Simulation summary

gas-phase reaction Ti(SiH3)(OMe)3 → Ti(OMe)3 + SiH3 by PBE0-D3(BJ) => Ti-Si bond distance to the departing ligand in the reactant complex 2.580 Å, total Mayer-Wiberg bond order to the leaving ligand 0.87, relaxed force constant of the dissociating bond 111 N/m, Bader charge of the leaving ligand in the reactant -0.35 e, electronic dissociation energy to unrelaxed fragments 226 kJ mol⁻¹